DFT results

crystal, space group, system, theory, remark, result
Nb₁₅In, Pm3̄m, "neutral oxygen interstitial, 32-site supercell", DFT-r2SCAN, -, maximum host-atom displacement 0.429 Å
ScCoGe (101̄0) surface, P6̄2m, t_film = 22.0 Å, DFT (LDA), -, density of electronic states g(E) within roughly 0.2 eV on either side of the Fermi level 0.726 states/eV per atom
Pd₂Ge, P31m, "tin replacing palladium (11-fold site), 1/18 substitution", optPBE-vdW, doubtful: it includes the strain energy of another functional's geometry, substitutional energy 1.41 eV
CdIn₂GeO₆, R3, "neutral vacancy on the cadmium sublattice, 40-site supercell", SOGGA, -, theoretical largest Eg near the Fermi energy 1.042 eV; theoretical E_gap (HOMO-LUMO) 0.000 eV
InSiTe3, P-31m, "sheet, 2 layers", r2SCAN+D3(BJ), -, cleavage energy Ecl 0.28 J m-2
ordered Ta₀.₈Nb₀.₂, I4/m, "neutral vacancy on the tantalum sublattice, 25-site supercell", optB88-vdW, -, density of electronic states g(E) within roughly 0.4 eV on either side of the Fermi level 1.327 states/eV per atom
Heusler TiCo₂Al, -, "tungsten replacing titanium, x_W = 12.5%", MS-PBEl, -, density of electronic states g(E) within roughly 0.4 eV on either side of the Fermi level 0.333 states/eV per atom; degree of spin polarisation around EF 95.78 %; total magnetization of the cell 10 μB; largest local magnetic moment (spin contribution) 0.909 μB
BiAsS3, Pnma, "(010) surface, 5.7 Å film", DFT (LDA), -, E_vac − E_CBM 4.83 eV